Simulation summary

r2SCAN+rVV10 on rescaled rev-vdW-DF2 geometries gives a single S-for-Si substitution 3.0 Å under the mixed Co–Si termination of CoSi(100) (remark: the same calculation in rev-vdW-DF2 missed its lab check on pure metals; the slab may have a lower magnetic state) a seg. energy (ref. like site at depth 4.4 Å, negative favors this site) of -0.22 eV.
PBEsol on r2SCAN geometries gives Ir on Rh's site at the top of the slip by 1/6[11-2] on (111) in Rh in Fm-3m (remark: not checked against measurements) an E_seg at the site nearest the fault plane, negative for binding of 0.051 eV and a ΔE_seg (most favorable site near the fault, negative = segregation favored) of -0.012 eV.
r2SCAN (VASP) predicts that Be substituting for Ga at the (110) antiphase boundary in cubic GaSb in F4̄3m, #216 (net charge -1 e) (remark: not checked against measurements) has an E_seg at the site nearest the fault plane, negative for binding of 0.196 eV and a ΔE_seg (most favorable site near the fault, negative = segregation favored) of -0.014 eV.
RPBE on r2SCAN geometries predicts that Mo substituting for Ta at the (112) coherent twin boundary in cubic Ta in Im3̄m, #229 (after in-plane rigid-body translation from the ideal configuration) (remark: not checked against measurements) has an E_seg at the site nearest the fault plane, negative for binding of 0.233 eV and a ΔE_seg (most favorable site near the fault, negative = segregation favored) of -0.005 eV.
rev-vdW-DF2 gives one Ag atom replacing one Si atom 1.5 Å under the Si-terminated (011) face of IrSi (unit cell with b < a < c) (remark: this method missed its lab check on pure metals; metastable, as the impurity lies lower away from the site; reference state: a whole plane shifted sideways, so it may depend on the slab's size) a seg. energy (ref. like site at depth 4.5 Å, negative favors this site) of -0.16 eV.
PBEsol on r2SCAN geometries predicts that the hafnium vacancy at the (0001) I2 stacking fault in hexagonal Hf in P6₃/mmc, #194 (remark: not checked against measurements; the reference site may not be converged) has an E_seg at the site nearest the fault plane, negative for binding of 0.051 eV and a ΔE_seg (most favorable site near the fault, negative = segregation favored) of -0.007 eV.
RPBE on r2SCAN geometries gives cobalt replacing ruthenium at the fault corresponding to the peak of the [001](110) GSFE curve of cubic AlRu in Pm3̄m, #221 (remark: not checked against measurements; the reference site may not be converged; the straight path's top, though a path that relaxes sideways is lower) an E_seg at the site nearest the fault plane, negative for binding of 0.253 eV and a ΔE_seg (most favorable site near the fault, negative = segregation favored) of -0.005 eV.
RPBE on rescaled rev-vdW-DF2 geometries gives W in place of one Si atom 2.1 Å below the Sc-terminated ScSi(010) surface (axes c < a < b, W relaxes off the site) (remark: the same calculation in rev-vdW-DF2 missed its lab check on pure metals; a host atom moved far off its site; reference state: run without spin, though it may be magnetic) a seg. energy (ref. like site at depth 5.4 Å, negative favors this site) of -0.53 eV.